| Crystal | Space group | System | Method | Remark | Result |
|---|---|---|---|---|---|
| MgPtAl | Pnma | neutral Mg vacancy, 24-atom cell, from the pure elements | r2SCAN meta-GGA | - | E_form 2.24 eV |
| B₄NP₂As(010) surface | Cm | 4.6 Å film | HSE06 hybrid DFT | - | ionization potential (IP) 6.18 eV |
| La3Ag2Al4 | - | (001) film, about 8 Å thick (on the ordered crystal's own axes), with In for the outermost Al | HSE12s | - | DOS within ~0.2 eV of EF 0.470 states/eV per atom |
| InGa5Te4S2 | Cm | sheet, 3 layers | HISS | doubtful | ionization potential (IP) 5.81 eV |